NaLi₂F₃ (I4/mmm) was studied in evGW@r²SCAN, where its calculated energy gap equals 11.39 eV. Within DFT (PBEsol), Ge₅Sn₃ (P4̄m2) (remark: without LO-TO splitting) is found to have a highest-frequency Γ mode without LO–TO splitting of 253 cm⁻¹. Within DFT (PBEsol), PdCo₂InSb (P3m1) is found to have an electronic DOS in a window of about ±0.2 eV centered on the Fermi energy of 0.759 states/eV per atom, a modulus of rigidity (Hill average) of 57.69 GPa, a polycrystalline Young's modulus (Hill) of 153.2 GPa, an elastic constant C11 of 236.0 GPa, an elastic constant C12 of 142.5 GPa and an elastic constant C13 of 81.21 GPa. Within rVV10, TiMoSSe₃ (P3m1) (biaxial ε∥ = +0.8%, (0001) plane) is found to have a V/N of 21.5 Å^3/atom. Rb₂CaThO₄ (P2/m) (biaxial ε∥ = +3.6%, (010) plane) was studied in r2SCAN meta-GGA, where its static εr equals 16.9. sodium stannate (C2/c) was studied in AM05, where its ⟨ε∞⟩ equals 3.003 and its orientationally averaged refractive index in the long-wavelength limit equals 1.733. Within MACE-MPA-0 (machine-learned potential), Tl₂PdCl₃Br (Amm2) (-1.6% axial strain in the [001] direction) is found to have an energy relative to the unstrained structure of 0.339 meV/atom and an applied uniaxial stress (σ > 0 for tension) of -0.193 GPa. MgRh₅ (P6̄2m) was studied in SevenNet-l3i5 (machine-learned potential), where its E_form equals -0.18 eV atom⁻¹. Within HSE06 hybrid DFT, Zr2Ge (P4/nmm) (remark: without LO-TO splitting) is found to have a highest-frequency Γ mode without LO–TO splitting of 270 cm⁻¹. Ag₂GaAlO₄ (P3̄m1) was studied in DFT (PBEsol), where its conduction-band effective mass equals 0.40 m_e. Within DFT (PBEsol), B2 ZnY (Pm-3m) (remark: without LO-TO splitting) is found to have a highest-frequency Γ mode without LO–TO splitting of 145 cm⁻¹. Within DFT-LDA, AlIn₃N₂PAs (P1) is found to have a V/N of 18.5 Å^3/atom. CsKAg2ZrS4 (P2) (+2.4% biaxial strain in the (010) plane) was studied in HSE06 hybrid DFT, where its calculated minimum vertical band gap equals 3.448 eV. Within DFT (PBEsol), BaPbBO₃Br (P3) (biaxial ε∥ = -2.4%, (0001) plane) (remark: without LO-TO splitting) is found to have a highest-frequency Γ mode without LO–TO splitting of 1229 cm⁻¹. InHF₂ (C2/m) was studied in r2SCAN meta-GGA, where its V/N equals 18.8 Å^3/atom. Within rev-vdW-DF2, HgSnS₂ (P4/mmm) is found to have a V/N of 23.4 Å^3/atom.